DFT results

We ran DFT-r2SCAN on an O atom (bonded to 1 In and 2 Zn at 1.92 to 2.05 Å) in amorphous InGaZnO_x (In/Ga/Zn molar ratio 3/1/2) (sample 1, generated by quenching, no defect introduced) (remark: such values missed their lab check; a learned potential made the glass) and found that its ¹⁷O NMR quadrupolar coupling parameter C_Q is 4.55 MHz and its asymmetry parameter of the nuclear quadrupole interaction is 0.38.
We ran DFT-PBEsol on Nb on Ir's site at the 1/2⟨110⟩ edge dislocation in Ir (space group Fm-3m) (Burgers vector 1/2⟨110⟩, line along ⟨112⟩, glide plane (111), one defect per 9.4 Å of line) and found that its Nb nearest-neighbour distance at the dislocation core is 2.58 Å, its Löwdin charge on Nb at the dislocation core is 0.16 e, its core-centre distance of the minimum-energy site is 1.3 Å and its ΔV/V (Voronoi) of its most favorable site in the clean core is 5.8 %.
When the aqueous cleavage of the Si-O bond of Si(OH)3-OTi(OH)3 (a cluster model of a silicate of Ti) by H3PO4 (3 further explicit waters, etchant at 1 mol/L, associative path) is calculated with r²SCAN-D4/SMD//B3LYP-D4 (remark: this method missed its lab check; includes the metal's uptake of water; the metal may hold too few waters; forms with a further bridge, which can be much lower, were left out), the ΔG(separated reactants → product complex) at 25 °C is 11.7 kJ mol⁻¹.
We ran DFT (LDA) on polar o-ZrO$_{2}$ with 12.5% of the cations replaced by Te (fully relaxed, single Zr$_{28}$Te$_{4}$O$_{64}$ SQS) (remark: not checked against measurements) and found that its B$_{VRH}$ is 210 GPa and its shear modulus (Voigt–Reuss–Hill average) is 101 GPa.
We ran DFT-HSE06 on HfO$_{2}$ (polar orthorhombic Pca2₁) doped with Pr on 12.5% of the cation sublattice and charge-balanced by vacancies on 3.12% of O sites (fully relaxed, single Hf$_{28}$Pr$_{4}$O$_{62}$ SQS) (remark: not checked against measurements; the polar phase is strongly distorted; 4f levels left out) and found that its calculated energy band gap (counting any defect levels) is 5.6 eV.
We ran DFT (LDA) on Sc-doped wurtzite GaN with Sc on 8.33% of cation sites ((0001) film, equibiaxial strain 0%, one SQS realization, cell contents Ga$_{44}$Sc$_{4}$N$_{48}$) (remark: not checked against measurements) and found that its electromechanical coupling factor kt² is 2.8 %.
We ran r²SCAN+rVV10 on GaEt3 adsorbed on amorphous Al2O3 with 7.2 OH per nm² (coverage 0.90 per nm², intact) (remark: one small patch, and a learned potential made the glass; the surface is metastable, as it has a lower form) and found that its sum of the net atomic Bader charges over the adsorbate is -0.04 e and its adsorption-induced change in vacuum level, ΔE$_{vac}$ is 0.34 eV.
We ran DFT-r2SCAN on an O atom (bonded to 1 In and 2 Zn at 1.88 to 2.09 Å) in amorphous In-Ga-Zn oxide (In:Ga:Zn = 2:1:1) (defect-free, quenched sample 3) (remark: such values missed their lab check; a learned potential made the glass) and found that its ¹⁷O NMR quadrupolar coupling parameter C_Q is 4.09 MHz and its asymmetry parameter of the nuclear quadrupole interaction is 0.70.
When the first intermediate in the aqueous cleavage of the Si-Si bond of Si(OH)3-SiH3 (a cluster model of silicon) by OH⁻ (2 further explicit waters, etchant at 1 mol/L, associative path; at this point: adduct) is calculated with ωB97M-V/SMD//B3LYP-D4, the Wiberg bond order between the central Si and the leaving Si is 0.84, the IAO charge on the central Si atom is 1.55 e and the intrinsic atomic orbital (IAO) charge of the departing silicon is 0.21 e.
We ran r²SCAN+rVV10//rev-vdW-DF2 on the CH/MoSi$_{2}$(110) adlayer (tetragonal, Mo/Si-terminated substrate) (simulation cell of 1.25 nm² in the surface plane) (remark: not checked against measurements; the surface itself rearranges; may be far too high, as forms that rebuild the surface were set aside) and found that its mean reaction energy per adsorbate for forming the adlayer from CH$_{4}$(g) and H$_{2}$(g), at 9.6 nm⁻² is 1.72 eV.
We ran HSE06-D3(BJ)//r²SCAN+rVV10 on the reaction Mg (adatom) + Al (top layer) → Mg (top layer) + Al (adatom) (an adatom's exchange into the top layer) on clean AlAs(110) (1.36 nm² cell) (remark: not checked against measurements; its electronic state is in doubt) and found that its ΔE‡ is 1.69 eV and its reverse reaction barrier is 1.14 eV.
We ran optB88-vdW//rev-vdW-DF2 on the surface reaction NbCl$_{5}$* + Si* → NbCl$_{4}$* + SiCl* on the Si-terminated NbSi$_{2}$(10$\bar{1}$2) surface (remark: this method puts whole depositions too far uphill) and found that its ΔE$_{r}$ (each adsorbed species calculated separately) is -0.44 eV.
When the aqueous equilibrium [TaOF3(OH)(H2O)]⁻ + HF ⇌ [TaF4(OH)2]⁻ + H2O is calculated with r²SCAN-D4/SMD//B3LYP-D4 with 12 explicit outer waters (remark: not checked against measurements, and ωB97M-V/SMD's mean absolute error on binding constants is 1.8 log units), the common logarithm of the reaction equilibrium constant at 25 °C is 3.3.
We ran ωB97M-V//ωB97X-D3(BJ) on gaseous PdBr (name: palladium monobromide) (remark: not checked against measurements; includes a large, rough spin-orbit shift) and found that its IP_vert is 9.26 eV and its adiabatic ionization energy is 9.26 eV.
When a single Ru adatom on Ga-substituted Ta(110) (Ga in 1/4 of the top layer) is calculated with transition-state theory on RPBE with r²SCAN+rVV10's prefactor (remark: not checked against measurements; the added element's arrangement is assumed), the hopping rate per path in the easiest direction at 25 °C is 4.8e-07 s⁻¹, the hopping rate per path in the easiest direction at 100 °C is 0.0030 s⁻¹, the hopping rate per path in the easiest direction at 250 °C is 63 s⁻¹ and the hopping rate per path in the easiest direction at 400 °C is 16000 s⁻¹.
When the Sn$_{\mathrm{Zn}}$–H$_{\mathrm{i}}$ center in zinc(II) oxide (charge +1, atom: O with 1 H at 0.98 Å and 3 Zn at 2.03 to 2.04 Å, 1.0 Å from the defect) is calculated with HSE06 ΔSCF on r²SCAN geometries (remark: such values missed their lab check), the ΔBE(O 1s) vs. defect-free bulk is 1.74 eV.
We ran ωB97M-V//ωB97X-D3(BJ) on Cl⁺ fragment ion production via e⁻ + ZrCl$_{4}$(OH$_{2}$) → ZrCl$_{3}$(OH$_{2}$) + Cl⁺ + 2e⁻ in the gas phase (remark: not checked against measurements) and found that its thermodynamic energy threshold E$_{thr}$ at 0 K is 17.70 eV.
When wurtzite GaN with Dy on 4.17% of the cation sites (stress-free, one quasi-random Ga46Dy2N48 cell) is calculated with DFT (LDA) (remark: not checked against measurements), the a lattice parameter is 3.177 Å and the c lattice parameter is 5.164 Å.
When the decomposition CH$_{3}$CH$_{2}$CH$_{3}$* → CH$_{3}$CHCH$_{3}$* + H* over Al-terminated γ-TiAl(110) is calculated with harmonic transition-state theory on optB88-vdW//rev-vdW-DF2 (remark: the same calculation in rev-vdW-DF2 missed its lab check on barriers), the decadic logarithm of the forward rate coefficient in s⁻¹ at 200 °C is -2.7, the decadic logarithm of the forward rate coefficient in s⁻¹ at 300 °C is -0.2, the decadic logarithm of the forward rate coefficient in s⁻¹ at 400 °C is 1.6, the log10 of the reverse rate coefficient in s⁻¹ per surface site at 300 °C, for unit coverages of the reacting species is 1.6 and the log10 of the reaction probability per incident gas molecule at 300 °C is -12.6.
When a Si atom (bonded to 3 O at 1.61 to 1.68 Å and 1 Si at 2.36 Å; 1.4 Å from the defect's centre; 1.3 Å into the amorphous SiO2 from the SiO2/HfO2 interface nearest the channel's upper face) at an O vacancy (charge 0; 1.6 Å into the amorphous SiO2 from the SiO2/HfO2 interface nearest the channel's upper face) in a stack of HfO$_{2}$/SiO$_{2}$ (IL)/Si(110) is calculated with r²SCAN ΔSCF on HSE06 geometries (remark: atoms' shifts narrowly missed their lab check; one small model of the interface; the frozen core made Si's shifts 12% too large in test molecules; includes this model's interface dipole), the BE(Si 2p) − mean BE(Si 2p inside defect-free Si) is 2.95 eV.
We ran r²SCAN+rVV10 on a shorted capacitor of polar (Pca21) Hf0.5Zr0.5O2 (111) between Ru(0001) electrodes (6 cation planes thick, ordered alloy, hcp Ru strained to fit the film, abrupt single-domain model, polarization counted from cubic fluorite, with 1 O removed for each outermost cation at its top interface, polarized toward the top interface, planes counted from the interface that the polarization points away from) (remark: not checked against measurements) and found that its DOS at the Fermi level in cation layer 1 is 0.096 per eV per cation, its DOS at the Fermi level in cation layer 2 is 0.0057 per eV per cation, its DOS at the Fermi level in cation layer 3 is 0.00032 per eV per cation, its DOS at the Fermi level in cation layer 4 is 0.00075 per eV per cation, its DOS at the Fermi level in cation layer 5 is 0.017 per eV per cation and its DOS at the Fermi level in cation layer 6 is 0.25 per eV per cation.
We ran PBE0-D3(BJ)//ωB97X-D3(BJ) on the gas-phase dissociative electron attachment e⁻ + SiF3(NHtBu) → SiF3 + NHtBu⁻ (remark: not checked against measurements) and found that its thermodynamic energy threshold E$_{thr}$ at 0 K is 4.07 eV.
We ran r²SCAN+rVV10//rev-vdW-DF2 on the reaction CH3CH* → CH3C* + H* on Al-terminated Al3Ti(110) (remark: not checked against measurements) and found that its ΔE$_{r}$ (each adsorbed species calculated separately) is 0.22 eV.
When MoCl5 adsorbed on clean (110) surface of tungsten (1.13 nm² surface unit cell, gas-phase pressure of 10 Pa) is calculated with transition-state theory on rev-vdW-DF2//r²SCAN+rVV10 (remark: this method missed its lab check on desorption; a lower, reacted state exists; its electronic state is in doubt), the log₁₀ of the equilibrium fractional surface coverage of the undissociated molecule at 250 °C, reactions excluded is 0.0.
We ran PBE0-D3(BJ)/SMD//B3LYP-D4 on the conversion of SiHF$_{2}$(SiH$_{3}$) and H$_{2}$O to SiHF$_{2}$(OH) and SiH$_{4}$ in an aqueous medium (undissociated species, c = 1 mol/L, pure H2O as implicit solvent only) (remark: checked against only a few measurements) and found that its free energy of reaction ΔG$_{r}$ (T = 25 °C) is -116.3 kJ mol⁻¹.
When the reaction PtOBr$_{2}$(g) + e⁻ → PtBr$_{2}$(g) + O⁻(g) is calculated with PBE0-D3(BJ)//ωB97X-D3(BJ) (remark: not checked against measurements; a ground state's spin is unsure), the thermodynamic energy threshold E$_{thr}$ at 0 K is 1.19 eV.
We ran r²SCAN+rVV10 on monoclinic (P21/c) ZrO2 with Al on 12.5% of the cation sites, Ge on 6.25% of the cation sites and compensating vacancies on 3.12% of the O sites (stress-free, one quasi-random Zr26Al4Ge2O62 cell) and found that its ε$_{r}$^S (static, mean) is 19.6, its smallest eigenvalue of the static ε$_{r}$ tensor at zero strain change is 16.9, its intermediate principal static dielectric constant at constant strain is 20.4 and its maximum principal value of the clamped static dielectric tensor (constant strain) is 21.4.
When an O atom (bonded to 3 In and 1 Ga; 3.47 Å from the defect) at an O vacancy holding two H (charge +2; as one H on metal and a hydroxyl; the missing O was bonded to 1 In and 2 Ga; nearest metals In at 1.8 Å, Ga at 1.8 Å, Ga at 2.7 Å, Ga at 2.9 Å and Ga at 3.5 Å) in amorphous In-Ga oxide (In:Ga = 3:1) is calculated with LAK on r²SCAN geometries (remark: such values missed their lab check; a learned potential made the glass), the ¹⁷O NMR quadrupolar coupling parameter C_Q is -2.37 MHz.
When the reaction Ru(EtCp)2 → C14H17Ru* + H* (by C-H scission, on the surface's metal atoms; Ru(EtCp)2 = bis(ethylcyclopentadienyl)ruthenium) at a full inhibitor layer of bis(dimethylamino)dimethylsilane (bound by SiMe2(NMe2)2 → SiC4H12N* + C2H6N*; 1.1 per nm²), less one molecule per cell, on clean TiN (100) facet (1.78 nm² surface unit cell, gas-phase pressure of 10 Pa) is calculated with transition-state theory on rev-vdW-DF2//r²SCAN+rVV10 (remark: not checked against measurements; from a constrained structure, not a true saddle; with estimated vibrations), the k$_{B}$ T² d ln k/dT for the reaction from the adsorbed state at 250 °C is 1.14 eV, the log10 of the rate constant from the adsorbed state in s⁻¹ at 250 °C is 2.5, the log10 k$_{r}$ (reverse reaction, k$_{r}$ in s⁻¹) at 250 °C is 0.5 and the log10 of the fraction of impinging molecules that react at 250 °C is -7.7.
When MoO2Cl2 adsorbed on a full inhibitor layer of CF3C2H4SH (bound by CF3C2H4SH + NH2* → C3H4SF3* + NH3; 3.4 per nm²), less one molecule per cell, on a-Si$_{3}$N$_{4}$ with 4.3 NH$_{2}$/nm² and 4.3 NH/nm² (lateral cell area: 1.16 nm²) is calculated with transition-state theory on rev-vdW-DF2//r²SCAN+rVV10 (remark: not checked against measurements; one patch of a glass that a learned potential made; the reference layer relaxed to a lower form; the slab has a lower form; with estimated vibrations), the Arrhenius parameter E$_{a}$ of molecular desorption at 400 °C is 0.68 eV, the log10[k$_{des}$,mol (s⁻¹)] at 250 °C is 11.6 and the log10[k$_{des}$,mol (s⁻¹)] at 400 °C is 13.1.
We ran DFT-r2SCAN on Ar$_{\mathrm{i}}$ diffusion in c-indium(III) oxide (path: the lowest for long-range travel, charge 0) (remark: not checked against measurements) and found that its diffusion barrier at -1.5% volume change under isotropic (hydrostatic) strain is 2.660 eV, its diffusion barrier at +1.5% volume change under isotropic (hydrostatic) strain is 2.620 eV, its activation energy for migration in the most favorable orientation, (001) biaxial strain of -2% is 2.438 eV, its activation energy for migration in the most favorable orientation, (001) biaxial strain of +2% is 2.331 eV, its migration energy at -1% strain under uniaxial stress along [110], most favorable orientation is 2.603 eV and its migration energy at +1% strain under uniaxial stress along [110], most favorable orientation is 2.648 eV.
When the gas-phase reaction Hf(N(CH3)2)3Cp → Hf(N(CH3)2)3 + Cp is calculated with rev-vdW-DF2//PBE0-D3(BJ) (remark: not checked against measurements), the ΔH$_{r}$(T = 298 K) is 393.5 kJ mol⁻¹.